DFT results

We ran harmonic transition-state theory on optB88-vdW//rev-vdW-DF2 on the conversion of adsorbed Ir(CH2CHCH2)2 and adsorbed oxygen into adsorbed Ir(CH2CHCH2) and adsorbed CH2CH(CH2)O on Ir(211) (remark: the same calculation in rev-vdW-DF2 missed its lab check on barriers; only an estimate, as no saddle converged) and found that its log10 of the forward rate constant in s⁻¹ (200 °C, per site at unit coverages) is -13.0, its log10 of the forward rate constant in s⁻¹ (300 °C, per site at unit coverages) is -8.3, its log10 of the forward rate constant in s⁻¹ (400 °C, per site at unit coverages) is -5.0 and its log10 of the backward rate constant in s⁻¹ (300 °C, per site at unit coverages) is -0.6.
When hydroxyl-covered β-Ga2O3(010) (terminal OH: 5.8/nm², bridging OH: 5.8/nm²) after an uptake of 2.9 HCl/nm² (simulation cell with a 1.37 nm² cross-section parallel to the surface) is calculated with r2SCAN+rVV10 (remark: from a provisional projection), the mean H-O ICOHP (added H bonded to 1 O) is -8.79 eV and the mean H-O bond order ICOBI (added H bonded to 1 O) is 0.69.
We ran r2SCAN+rVV10 on the removal of one surface atom as H2O(g) on hydroxylated α-Al2O3(0001), with 15.3 bridging OH per nm², after adsorbing 0.7 HCl per nm² (1.37 nm² cell) (remark: not checked against measurements; an upper bound) and found that its removal energy (at the easiest site found, with any ligands taken from the surface) is 1.40 eV.
We ran r2SCAN on an O atom (bonded to 2 Ga and 2 Zn; 2.44 Å from the defect) at interstitial H (charge +1; as a hydroxyl; nearest metals Zn at 2.3 Å, Zn at 2.3 Å, Zn at 2.5 Å, In at 2.6 Å and Ga at 2.9 Å) in non-crystalline InGaZnO4 (remark: not checked against measurements; a learned potential made the glass; without the cell's charged background, about 0.2 eV higher per unit of positive charge; with the core hole its sign may differ) and found that its initial-state O 1s binding-energy shift (relative to its element's mean in the defect-free film) is 0.67 eV and its initial-state O 1s binding-energy shift (relative to the same atom without the defect) is 0.07 eV.
We ran r2SCAN on vacancy-mediated nitrogen diffusion on the oxygen sublattice in rutile germanium(IV) oxide (P42/mnm, tetragonal) (path: the lowest for long-range travel, charge +1) (remark: a rival form or path lies close; not checked against measurements) and found that its lowest principal value of the saddle's elastic dipole less the ground state's orientation average (positive if it expands the crystal) is -9.9 eV, its middle principal value of the saddle's elastic dipole less the ground state's orientation average (positive if it expands the crystal) is 3.6 eV and its highest principal value of the saddle's elastic dipole less the ground state's orientation average (positive if it expands the crystal) is 10.0 eV.
When the H_i-H_i complex in 2H-moly disulfide (2H polytype, at the measured lattice, charge 0, Ci symmetry, local vibrational mode: the 2nd highest of 4, mainly a rattling of the whole H2 molecule) is calculated with RPBE, the harmonic wavenumber is 687 cm-1.
When lanthanum sesquioxide (La2O3) (P-3m1, trigonal) (A-type structure, in shear on (11-20) along [0001], other stresses relaxed) is calculated with r2SCAN (remark: the indices depend on the axes' setting, which may be turned 180° about c from the usual one), the shortest La-O distance (among the unstrained crystal's neighbours, at the highest stress) is 2.37 Å and the longest La-O distance (among the unstrained crystal's neighbours, at the highest stress) is 4.06 Å.
We ran r2SCAN + T-matrix and Boltzmann transport on Al on Ge's site in zinc-blende GeSi (F-43m) (ordered model, charge -1, no free-carrier scattering, 1e20 defects/cm³) (remark: this method missed its lab check on dopants that give free carriers; the real, disordered material conducts heat much less well) and found that its lattice thermal conductivity at 200 K is 122 W/(m K), its lattice thermal conductivity at 400 K is 67.9 W/(m K) and its lattice thermal conductivity at 600 K is 47.6 W/(m K).